Computed values

Hf2TiGe (space group Cmcm) by r2SCAN -> electronic DOS in a window of about ±0.2 eV centered on the Fermi energy 0.755 states/eV per atom
ZrTi2MoZn2 (space group Cmmm), -3% uniaxial strain parallel to [001] by PBEsol -> electronic DOS in a window of about ±0.2 eV centered on the Fermi energy 0.854 states/eV per atom, total energy per atom referenced to zero strain 4.861 meV/atom, applied uniaxial stress (σ > 0 for tension) -3.144 GPa
PdAu2In4 (space group R-3m) by SCAN -> electronic DOS in a window of about ±0.2 eV centered on the Fermi energy 0.364 states/eV per atom
Ti6MoSb2 (space group P-62m) by TM -> electronic DOS in a window of about ±0.2 eV centered on the Fermi energy 0.931 states/eV per atom